DFT results

We ran r2SCAN+rVV10//rev-vdW-DF2 on RuH2(PF3)4/RuAl(110) with mixed Al/Ru termination (remark: the same calculation in rev-vdW-DF2 missed its lab check on binding energies; a pose with a barely broken bond is lower; some starts fell apart, so it may be short-lived; the slab's lower magnetic state isn't used) and found that its harmonic ΔG_ads at 200 °C, 10 Pa is -0.09 eV, its harmonic ΔG_ads at 300 °C, 10 Pa is 0.21 eV and its harmonic ΔG_ads at 400 °C, 10 Pa is 0.50 eV. When CH3CHCH2 on Al-terminated NiAl(100) is calculated with RPBE//rev-vdW-DF2 (remark: the same calculation in rev-vdW-DF2 missed its lab check on binding energies), the harmonic ΔG_ads at 200 °C, 10 Pa is 0.29 eV, the harmonic ΔG_ads at 300 °C, 10 Pa is 0.56 eV and the harmonic ΔG_ads at 400 °C, 10 Pa is 0.82 eV. When HN(CH3)2 adsorbed on θ-CuAl2(101) (Al/Cu-terminated) is calculated with r2SCAN+rVV10//rev-vdW-DF2 (remark: the same calculation in rev-vdW-DF2 missed its lab check on binding energies), the harmonic ΔG_ads at 200 °C, 10 Pa is -0.09 eV, the harmonic ΔG_ads at 300 °C, 10 Pa is 0.15 eV and the harmonic ΔG_ads at 400 °C, 10 Pa is 0.39 eV. When Al(CH3CH(CH2)CH3)2(N(CH3)2) adsorbed on Al-terminated D023-ZrAl3(110) is calculated with rev-vdW-DF2 (remark: this method missed its lab check on binding energies; some starts fell apart, so it may be short-lived), the harmonic ΔG_ads at 200 °C, 10 Pa is -0.50 eV, the harmonic ΔG_ads at 300 °C, 10 Pa is -0.19 eV and the harmonic ΔG_ads at 400 °C, 10 Pa is 0.12 eV. When the Si-terminated HfSi(210) slab with HBr adsorbed (bulk axes b < c < a) is calculated with optB88-vdW//rev-vdW-DF2 (remark: the same calculation in rev-vdW-DF2 missed its lab check on binding energies), the harmonic ΔG_ads at 200 °C, 10 Pa is 0.43 eV, the harmonic ΔG_ads at 300 °C, 10 Pa is 0.64 eV and the harmonic ΔG_ads at 400 °C, 10 Pa is 0.85 eV. When SiH2Cl2(ads) on Rh(100) is calculated with optB88-vdW//rev-vdW-DF2 (remark: the same calculation in rev-vdW-DF2 missed its lab check on binding energies; some starts fell apart, so it may be short-lived), the harmonic ΔG_ads at 200 °C, 10 Pa is 0.47 eV, the harmonic ΔG_ads at 300 °C, 10 Pa is 0.70 eV and the harmonic ΔG_ads at 400 °C, 10 Pa is 0.93 eV. When CH3CH2CH2N(CH3)CH3 on the Ni/Si-terminated NiSi(010) surface (b < a < c setting) is calculated with optB88-vdW//rev-vdW-DF2 (remark: the same calculation in rev-vdW-DF2 missed its lab check on binding energies), the harmonic ΔG_ads at 200 °C, 10 Pa is 0.07 eV, the harmonic ΔG_ads at 300 °C, 10 Pa is 0.34 eV and the harmonic ΔG_ads at 400 °C, 10 Pa is 0.62 eV. When CO2/Ti5Si3(0001) with mixed Si/Ti termination is calculated with rev-vdW-DF2 (remark: this method missed its lab check on binding energies; the program warned about an electronic state), the harmonic ΔG_ads at 200 °C, 10 Pa is -1.08 eV, the harmonic ΔG_ads at 300 °C, 10 Pa is -0.83 eV and the harmonic ΔG_ads at 400 °C, 10 Pa is -0.59 eV. We ran rev-vdW-DF2 on Cu(P(CH3)3)Cp adsorbed on Cu(111) (remark: this method missed its lab check on binding energies) and found that its harmonic ΔG_ads at 200 °C, 10 Pa is -0.41 eV, its harmonic ΔG_ads at 300 °C, 10 Pa is -0.15 eV and its harmonic ΔG_ads at 400 °C, 10 Pa is 0.12 eV. We ran optB88-vdW//rev-vdW-DF2 on Ir(100) with adsorbed cyclo-CH(CH3)CH2CH2CH2CH2 (remark: the same calculation in rev-vdW-DF2 missed its lab check on binding energies) and found that its harmonic ΔG_ads at 200 °C, 10 Pa is 0.27 eV, its harmonic ΔG_ads at 300 °C, 10 Pa is 0.52 eV and its harmonic ΔG_ads at 400 °C, 10 Pa is 0.78 eV. We ran r2SCAN+rVV10//rev-vdW-DF2 on CH3NC(CH3)NCH2 adsorbed on Al/Cu-terminated η2-CuAl(001) (axes b < c < a) (remark: the same calculation in rev-vdW-DF2 missed its lab check on binding energies) and found that its harmonic ΔG_ads at 200 °C, 10 Pa is -2.24 eV, its harmonic ΔG_ads at 300 °C, 10 Pa is -1.92 eV and its harmonic ΔG_ads at 400 °C, 10 Pa is -1.61 eV. When AlH2(N(CH3)2) adsorbed on Al-terminated Ni2Al3(10-11) is calculated with r2SCAN+rVV10//rev-vdW-DF2 (remark: the same calculation in rev-vdW-DF2 missed its lab check on binding energies), the harmonic ΔG_ads at 200 °C, 10 Pa is -1.47 eV, the harmonic ΔG_ads at 300 °C, 10 Pa is -1.19 eV and the harmonic ΔG_ads at 400 °C, 10 Pa is -0.92 eV.